Simulation summary

LDA gives GaAlFe6B (space group P-6, hexagonal) (remark: doubtful: it includes the strain energy of another functional's geometry) an energy of mixing from Fe6Al2B and Fe6Ga2B in the P-62m structure of 0.300 meV/atom.